DFT results

## diamond cubic Si, Taᵢ defect, q = +2, 3 unpaired spins
hybrid DFT (HSE06) results
nearest-neighbor Ta–Si distance (4 Si atoms): 2.49 Å
Ta–Si stretching force constant for the 4 nearest Si neighbors: 7.6 eV/Å²
5th to 10th shortest Ta–Si interatomic distance: 2.77 Å
Ta–Si stretching force constant for the 5th to 10th nearest Si atoms: 3.4 eV/Å²